[PET-MAD-S 1.6 (machine-learned potential)] orthorhombic CsKMgPb in Ama2: V/N = 46.3 A^3/atom
[GGA-PBEsol] tetragonal InCu2Sb in P4/mmm (remark: without LO-TO splitting): highest phonon wavenumber at q = 0 (without LO–TO splitting) = 177 cm-1
[GGA-PBEsol] monoclinic TiPt2Al5 in P2/m (remark: without LO-TO splitting): highest phonon wavenumber at q = 0 (without LO–TO splitting) = 386 cm-1
[revPBE0] monoclinic Ag2HgSiSTe3 in Cm: theoretical VBM–CBM gap = 1.77 eV